Within HSE06 on r2SCAN geometries, an O atom (bonded to 1 In, 1 Ga and 2 Zn; 3.06 Å from the defect) at an O vacancy (charge +2; the missing O was bonded to 1 In and 2 Ga; nearest metals In at 2.0 Å, Ga at 2.7 Å, Ga at 3.0 Å, Ga at 3.2 Å and Ga at 3.7 Å) in amorphous InGaZnO4 of low density (4.75 g/cm³) (remark: such values missed their lab check; a learned potential made the glass; includes a lasting rearrangement of the glass) is found to have a quadrupole coupling C_Q of ¹⁷O of 4.39 MHz.